formula & space group & method & result \\
\hline
ZnSiP & C2/m & DFT (r2SCAN) & interband ε2 (0.5 eV) 0.05; interband ε2 (0.75 eV) 0.04; interband ε2 (1 eV) 0.23; interband ε2 (1.25 eV) 0.78; interband ε2 (1.5 eV) 0.88; interband ε2 (2 eV) 2.5 \\
intermetallic Ni$_{2}$RuPt & P4/mmm, No. 123 & DFT (r2SCAN) & interband ε2 (3 eV) 14; interband ε2 (5 eV) 4.3 \\
La$_{4}$SiAs$_{2}$S & P2/m, No. 10 & r2SCAN+rVV10 & interband ε2 (3 eV) 7.4; interband ε2 (5 eV) 7.4 \\
Ti$_{2}$MnRh$_{2}$CuAl$_{2}$ & P$\bar{4}$m2, No. 115 & DFT (r2SCAN) & interband ε2 (0.5 eV) 37; interband ε2 (0.75 eV) 24; interband ε2 (1 eV) 20; interband ε2 (1.25 eV) 22; interband ε2 (1.5 eV) 22; interband ε2 (2 eV) 28 \\
Lu$_{2}$Ni$_{3}$B$_{6}$ (lutetium nickel boride) & Cmmm, No. 65 & DFT (r2SCAN) & interband ε2 (3 eV) 12; interband ε2 (5 eV) 6.1 \\
TiFeSi (titanium iron silicide) & Amm2, No. 38 & DFT (r2SCAN) & interband ε2 (0.5 eV) 42; interband ε2 (0.75 eV) 40; interband ε2 (1 eV) 35; interband ε2 (1.25 eV) 28; interband ε2 (1.5 eV) 26; interband ε2 (2 eV) 23 \\
La3ThN4 & Cmmm & DFT (r2SCAN) & interband ε2 (0.5 eV) 2.0; interband ε2 (0.75 eV) 0.32; interband ε2 (1 eV) 0.13; interband ε2 (1.25 eV) 0.11; interband ε2 (1.5 eV) 0.14; interband ε2 (2 eV) 1.9 \\
intermetallic MgPt$_{2}$Cu & P4/mmm, No. 123 & DFT (r2SCAN) & interband ε2 (0.5 eV) 33; interband ε2 (0.75 eV) 34; interband ε2 (1 eV) 27; interband ε2 (1.25 eV) 23; interband ε2 (1.5 eV) 17; interband ε2 (2 eV) 18 \\